Simulation summary

Task: estimate the HISS result for Zr on Si's site near the interface of orthorhombic Hf0.5Zr0.5O2(100) on amorphous SiO2 (1.5 Å into the amorphous SiO2 from interface 1, at a site bonded to 4 O) (remark: one site in one model; one charge is only metastable; the same calculation in HSE06 missed its lab check).
Answer: ε(-1/-2) − E_VBM (orthorhombic Hf0.5Zr0.5O2) 6.68 eV